Crystal & Space group & System & Theory & Remark & Result \\
\hline
ZnAs2 & P-3m1 & at the lattice parameters of HgAs2 & LDA+SOC & - & mean density of states in a window of roughly ±0.2 eV centred on EF 0.317 states/eV per atom; ⟨vF⟩ 8.293 10⁵ m/s \\
CuZn6 & Fm-3m & - & vdW-DF-cx & - & mean density of states in a window of roughly ±0.2 eV centred on EF 0.298 states/eV per atom \\
ZnNiCa & Imma & - & HSE06 & - & mean density of states in a window of roughly ±0.2 eV centred on EF 0.480 states/eV per atom \\
CaVO2H & P4/mmm & - & AM05 & not the ground state; doubtful & mean density of states in a window of roughly ±0.2 eV centred on EF 0.401 states/eV per atom \\
SnGe2C5 & R3m & - & GFN1-xTB (tight binding) & - & mean density of states in a window of roughly ±0.2 eV centred on EF 0.069 states/eV per atom; C11 100.9 GPa; C12 335.2 GPa; C13 89.34 GPa; C33 412.6 GPa; C44 72.68 GPa \\
Sc2TiPtN & P4/mmm & - & LDA & - & mean density of states in a window of roughly ±0.2 eV centred on EF 0.890 states/eV per atom \\
ZrC2 & P6/mmm & - & LDA & - & mean density of states in a window of roughly ±0.2 eV centred on EF 0.277 states/eV per atom; ⟨vF⟩ 9.015 10⁵ m/s \\
ZrTi2Mg & P4mm & - & sX-LDA & - & mean density of states in a window of roughly ±0.2 eV centred on EF 0.653 states/eV per atom \\
CrMnB2 & Amm2 & - & WC & - & mean density of states in a window of roughly ±0.2 eV centred on EF 0.682 states/eV per atom; ⟨vF⟩ 2.736 10⁵ m/s; spin polarization near the Fermi level 15.07 %; highest spin moment of any atom 1.714 μB \\
AuSrGe3 & I4mm & - & PBEsol & - & mean density of states in a window of roughly ±0.2 eV centred on EF 0.251 states/eV per atom; ħω_p (directional average) 4.995 eV; basal-plane Drude plasma energy ħω_p 5.895 eV; intraband plasma frequency ωp (E ∥ c) 2.314 eV; direction-averaged ρλ 19.41 10⁻¹⁶ Ω m²; basal-plane ρλ 14.32 10⁻¹⁶ Ω m² \\
Cu2HgGeSe2Te2 & Fmm2 & - & PBEsol & - & mean density of states in a window of roughly ±0.2 eV centred on EF 0.098 states/eV per atom; arithmetic mean of the Voigt and Reuss shear moduli 21.70 GPa; VRH-averaged elastic modulus E 57.99 GPa; Poisson's ratio (Hill) 0.336; isotropic aggregate VP 3.632 km s⁻¹; polycrystalline transverse sound velocity 1.804 km s⁻¹ \\
TiZr2Si6 & C222 & - & HSE06 & - & mean density of states in a window of roughly ±0.2 eV centred on EF 0.333 states/eV per atom \\
SnNi & P63/mmc & at the lattice parameters of PtSn & r2SCAN & - & mean density of states in a window of roughly ±0.2 eV centred on EF 0.670 states/eV per atom; ⟨vF⟩ 5.814 10⁵ m/s; highest spin moment of any atom 0.000 μB \\
NiZr4Ge & I422 & - & PBEsol & - & mean density of states in a window of roughly ±0.2 eV centred on EF 1.145 states/eV per atom; arithmetic mean of the Voigt and Reuss shear moduli 30.56 GPa; VRH-averaged elastic modulus E 84.76 GPa; C11 180.3 GPa; C12 97.11 GPa; C13 116.1 GPa \\
NiNb5 & Cmmm & P = 15 GPa & vdW-DF3-opt1 & - & mean density of states in a window of roughly ±0.2 eV centred on EF 0.920 states/eV per atom \\
GaY2La & P4/mmm & - & LDA & - & mean density of states in a window of roughly ±0.2 eV centred on EF 0.948 states/eV per atom; ⟨vF⟩ 3.156 10⁵ m/s \\